Computed values

- Na3Sn (space group Fm-3m): r²SCAN E_f -0.18 eV/atom
- La2C2I (space group C2/c): r²SCAN magnetic moment per atom 0.00 μB per atom